Simulation summary

r2SCAN predicts that V3Fe (Fm-3m, cubic) has a theoretical electronic band gap of 0.00 eV.